Computed values

When antiperovskite Ca3SnO (space group Pm-3m) ((111)-plane biaxial strain: -0.75%) is calculated with CHGNet 0.3.0 (machine-learned potential), the lowest q = 0 optical phonon frequency ν_opt (minus sign if imaginary) is -196.7 cm-1. We ran DFT (PBEsol) on HfZrN2 (space group P-3m1) and found that its lowest q = 0 optical phonon frequency ν_opt (minus sign if imaginary) is 101.8 cm-1, its phonon-limited basal-plane resistivity at 300 K is 26.90 uOhm cm, its 300 K lattice-scattering resistivity along c is 7.288 uOhm cm, its electron-phonon coupling constant λ is 0.351 and its mean free path of electrons at 300 K is 9.756 nm. When BeCd2Zn2Te5 (space group Imm2) is calculated with DFT (PBEsol), the lowest q = 0 optical phonon frequency ν_opt (minus sign if imaginary) is 31.63 cm-1. When Zr3MoIr2 (space group Cmmm) is calculated with DFT (r2SCAN), the lowest q = 0 optical phonon frequency ν_opt (minus sign if imaginary) is 97.29 cm-1.